Simulation summary

Calculations on the (001) surface of BaRuSi (P4/nmm) with r2SCAN yield a work function φ of 2.26 eV. With r2SCAN+rVV10, we obtain for Cs$_2$C$_2$O$_4$ (P2$_1$/c) a B$_0$ of 27 GPa. With HSE06, we obtain for BeAl$_2$SiO$_6$ (C2) a calculated energy band gap of 6.85 eV. Calculations on Ga$_{16}$RhSn$_6$SbO$_{40}$ (P1) with r2SCANh yield a calculated energy band gap of 1.61 eV.